With r2SCAN, we obtain for Al diffusion along the Σ3 (111)[1-10] symmetric tilt grain boundary in fcc Cu (remark: this method missed its lab check) an energy of the substitutional Al above the most stable state of Al there of 0.00 eV and an energy of the pair of substitutional Al and a vacancy on Cu sites above the most stable state of Al there of 1.12 eV.
Calculations on Al diffusion along the coincidence interface of Cu(111) with β-Si3N4(0001) (matched at 9:1 surface cells, rotated by 0°, Si3N4 strained by -0.3% and -0.3%) with RPBE (remark: the same calculation in r2SCAN missed its lab check; an idealized interface) yield an energy of the substitutional Al above the most stable state of Al there of 0.00 eV, an energy of the pair of substitutional Al and a vacancy on Cu sites above the most stable state of Al there of 0.45 eV and an energy of the Al interstitial or interstitialcy above the most stable state of Al there of 0.26 eV.